Computed values

| crystal | system | theory | remark | result |
|---|---|---|---|---|
| amorphous MoO3 with 4.1 × 10¹⁴ OH/cm² (model of Mo native oxide) | reaction O-H* + MoO2Cl2 → O-MoO2Cl* + HCl at a full inhibitor layer of ethanol (bound by EtOH + OH* → C2H5O* + H2O; 3.4 per nm²), less one molecule per cell,, 1.46 nm² supercell | ωB97M-V//r2SCAN+rVV10 | not checked against measurements; a structure isn't fully relaxed; one patch of a glass that a learned potential made | energy of the separated products relative to the separated reactants -0.05 eV |
| amorphous HfO2 surface with an OH density of 6.7 nm⁻² | reaction [C6H6N]* + GaCl3 → Cl* + [C6H6N]GaCl2 at a full inhibitor layer of aniline (bound by aniline + OH* → C6H6N* + H2O; 4.2 per nm²), less one molecule per cell,, 1.19 nm² supercell | HSE06-D3(BJ)//r2SCAN+rVV10 | not checked against measurements; in the adsorbed product the ligand only bridges to the surface; one patch of a glass that a learned potential made | reaction energy from the separated reactants to the adsorbed products -1.07 eV |
| amorphous WO3 with 4.1 OH per nm² (a model of tungsten's native oxide), carrying the product of O-H* + Mo(MeCp)(CO)2(NO) → O-Mo(CO)2(NO)* + MeCpH | reaction Mo(CO)2(NO)* + H2 → MoH(CO)2(NO)* + H* (with that H on an atom that held the fragment), 1.46 nm² cell | rev-vdW-DF2//r2SCAN+rVV10 | not checked against measurements; one patch of a glass that a learned potential made; the path was followed in a higher electronic state; the precursor's own reaction is doubtful | reaction energy from the separated reactants to the adsorbed products 0.92 eV |
| Si(100)-(2×1), with one H on each dimer atom, carrying the product of Si-H* + Ru(cymene)(chd) → Si-Ru(cymene)(chd·H)* | reaction Ru(cymene)(chd·H)* + H2 → Ru(chd·H)(H2)* + cymene (with further changes of bonds), 1.18 nm² cell | optB88-vdW//r2SCAN+rVV10 | not checked against measurements; other bonds change too; the gaseous product is hardly bound there; the precursor's own reaction is doubtful | reaction energy from the separated reactants to the adsorbed products 0.21 eV |